Computed values

formula  symmetry  case  theory  calculated band gap [eV]  experiment
Ni4CoFe5  P4/mmm  -  r²SCAN  0.00  -
HfSeTe  C2/m  -  HSE06+D3(BJ)  0.35  -
HfSnS3  Pnma  -  GGA-PBEsol  0.81  -
AcNaPo2(11-20) surface  R-3m  12.0 Å film  HSEsol  1.62  -
MnK2I5  I4mm  -  r²SCAN+rVV10  0.33  -
Ba4Co4SiGe3  I4mm  -  SOGGA  0.00  -
Cu6NiGe  Amm2  -  r²SCAN  0.00  -
CuNpPO  P4/nmm  -  GGA-PBEsol  0.00  -
NiZrHf2(1 1 0) surface  P4/mmm  11.2 Å film  mBEEF  0.00  -
Ga3NAsSb(0 1 0) surface  Cm  3.8 Å film  r²SCAN  1.94  -
Mg4Rh5Ge  P4/mmm  (110) surface, 6.5 Å film  HSE  0.00  -
AlFe3  I4/mmm  -  HSE  0.00  AlFe3 (Fm-3m): band gap 0 eV (metallic, no gap)